Calculated properties

According to r2SCAN+rVV10, LaSb3 (Pm-3m) has an imaginary part of the interband dielectric function at 3 eV of 16 and an imaginary part of the interband dielectric function at 5 eV of 5.4.